hexagonal AlScMg2O5 (P6_3/mmc)
functional: r²SCAN
theoretical band-gap energy: 4.72 eV

Ir/Ni1/Co2/Pd1/Au1 at −1% strain
functional: GGA-PBEsol
strain energy of the magnetic and capping layers: 2.00 J/m2

CrFeP2 (P21/m)
functional: r²SCAN
magnetization M: 0.00 μB/atom

(0001) rhombohedral Sn2Cu4K surface (R-3m), another termination
functional: r²SCAN
surface energy γ: 0.60 J/m2

Si grown at 1200 °C and doped with Ga to 10^19.85 cm⁻³
functional: VASP (PBEsol with hybrid band edges)
remark: in holes, at the solubility limit
log10 of the doping limit per cubic centimeter: 20.04

Mo5Si2N8 (P-6m2)
functional: r²SCAN
density ρ: 6.80 g/cm^3
decomposition energy (negative if stable): 32 meV/atom
energy of cohesion: 5.82 eV atom⁻¹
density of states at the Fermi level: 0.18 per eV per atom

tetragonal Pd5Mg (P4/mmm)
functional: r²SCAN
density ρ: 10.23 g/cm^3
decomposition energy (negative if stable): 9 meV/atom
energy of cohesion: 4.03 eV atom⁻¹
density of states at the Fermi level: 1.12 per eV per atom

Ge, doped with 10^19.84 cm⁻³ Ga, grown at 880 °C
functional: HSE (25% exact exchange in Si, 33% in Ge) defect energies with mass action
log10 of the hole concentration in cm⁻³: 19.84
supersaturation in energy terms: -0.581 eV

orthorhombic ThCaGe3 (Cmcm)
functional: r²SCAN
magnetization M: 0.00 μB/atom

monoclinic Lu3NaO5 (C2/m)
functional: r²SCAN
cell volume per atom: 14.2 Å3/atom

(110) CaBe2Ge2-type Pt2BaAs2 surface
functional: r²SCAN
work function: 3.43 eV

Ge-doped BAs (10^19.75 cm⁻³) grown at 800 °C with an anion share of 1
functional: our DFT code (r²SCAN)
log10 of the hole concentration in cm⁻³: 19.75
log₁₀ of the concentration of compensating charges in cm⁻³: 17.09
supersaturation in energy terms: 0.626 eV